DFT results

DFT-r2SCAN predicts that Ca12 Mg1 Zn6 (Im-3, #204) has a colour parameter L* of 89, a CIELAB a* of -2, a b* value of 6 and a CIELAB chroma of 7.

DFT-r2SCAN predicts that Au5 Sn1 (R32, #155) has a colour parameter L* of 87, a CIELAB a* of 1, a b* value of 8 and a CIELAB chroma of 9.

DFT-r2SCAN gives RaMg3Pb2 (C2/m) a colour parameter L* of 79, a CIELAB a* of -1, a b* value of -1 and a CIELAB chroma of 2.

DFT-r2SCAN predicts that Bi5 Mo1 Zr10 (I422, #97) has a colour parameter L* of 75, a CIELAB a* of 1, a b* value of 3 and a CIELAB chroma of 4.

DFT-r2SCAN gives In1 Sb2 Ti5 (I4/mcm, #140) a colour parameter L* of 73, a CIELAB a* of 1, a b* value of 4 and a CIELAB chroma of 4.

r2SCAN+rVV10 gives 1T-tantalum diselenide (P-3m1, #164) a colour parameter L* of 67, a CIELAB a* of 7, a b* value of 24 and a CIELAB chroma of 25.

DFT-r2SCAN predicts that Ag6 Ba1 Zn6 (Immm, #71) has a colour parameter L* of 89, a CIELAB a* of 0.00, a b* value of 5 and a CIELAB chroma of 5.

DFT-r2SCAN gives La1 Rh4 Sn3 Sr2 (P-4m2, #115) a colour parameter L* of 75, a CIELAB a* of -4, a b* value of 0.00 and a CIELAB chroma of 4.

DFT-r2SCAN gives Ga3 Pt1 Zr4 (Pmm2, #25) a colour parameter L* of 75, a CIELAB a* of 1, a b* value of 5 and a CIELAB chroma of 5.

DFT-r2SCAN gives C1 Te1 Zr2 (R3m, #160) a colour parameter L* of 70, a CIELAB a* of 3, a b* value of 2 and a CIELAB chroma of 3.

DFT-r2SCAN predicts that AgIn2Ga9 (P4/mmm) has a colour parameter L* of 95, a CIELAB a* of -1, a b* value of 0.00 and a CIELAB chroma of 1.

DFT-r2SCAN predicts that Eu1 Os1 Rh1 Si2 (I-4m2, #119) has a colour parameter L* of 73, a CIELAB a* of 1, a b* value of -1 and a CIELAB chroma of 2.

DFT-r2SCAN gives Mg6Pd5Cu (Immm) a colour parameter L* of 85, a CIELAB a* of 2, a b* value of 14 and a CIELAB chroma of 14.

DFT-r2SCAN predicts that Pd1 Sc3 (Pnma, #62) has a colour parameter L* of 78, a CIELAB a* of 0.00, a b* value of 8 and a CIELAB chroma of 8.

DFT-r2SCAN gives Mg2 N1 Sn1 (R-3m, #166) a colour parameter L* of 82, a CIELAB a* of 3, a b* value of -1 and a CIELAB chroma of 3.

DFT-r2SCAN predicts that Ba1 Ca2 Sn2 Zn2 (R-3m, #166) has a colour parameter L* of 78, a CIELAB a* of -1, a b* value of -4 and a CIELAB chroma of 4.

DFT-r2SCAN gives P1 S3 Sc8 Se3 (R-3m, #166) a colour parameter L* of 72, a CIELAB a* of 1, a b* value of 32 and a CIELAB chroma of 32.

DFT-r2SCAN gives Al4 Ru5 Sc1 (P4/mmm, #123) a colour parameter L* of 65, a CIELAB a* of 9, a b* value of -5 and a CIELAB chroma of 11.

DFT-r2SCAN predicts that Mg2 Pd2 Zn1 (Immm, #71) has a colour parameter L* of 81, a CIELAB a* of -1, a b* value of 3 and a CIELAB chroma of 3.

DFT-r2SCAN predicts that Pd4 Pt1 Sc5 (P4/mmm, #123) has a colour parameter L* of 72, a CIELAB a* of 6, a b* value of 30 and a CIELAB chroma of 30.

DFT-r2SCAN predicts that Ge1 Pt4 Sn3 Sr2 (P-4m2, #115) has a colour parameter L* of 83, a CIELAB a* of -2, a b* value of 14 and a CIELAB chroma of 14.

DFT-r2SCAN gives ThRu3B2 (P6/mmm) a colour parameter L* of 76, a CIELAB a* of -2, a b* value of 4 and a CIELAB chroma of 4.

DFT-r2SCAN predicts that Ta2GaB (P63/mmc) has a colour parameter L* of 74, a CIELAB a* of 1, a b* value of 4 and a CIELAB chroma of 4.

DFT-r2SCAN gives Al7 Cu2 La2 Y1 (R-3m, #166) a colour parameter L* of 83, a CIELAB a* of 0.00, a b* value of 0.00 and a CIELAB chroma of 0.00.